Computed values

According to PBEsol on r2SCAN geometries, vacancy-mediated tin diffusion in hexagonal TaN (P6̄2m) (occupying the Ta lattice site, associated with a missing Ta atom) (remark: not checked against measurements; may not be converged with the cell's size) has a solute-vacancy binding energy (positive if they attract) of -0.14 eV.
At the optB86b-vdW on r2SCAN geometries level, vacancy-mediated germanium diffusion in cubic HfC (Fm3̄m) (occupying the Hf lattice site, associated with a missing Hf atom) (remark: not checked against measurements) shows a solute-vacancy binding energy (positive if they attract) of 2.25 eV.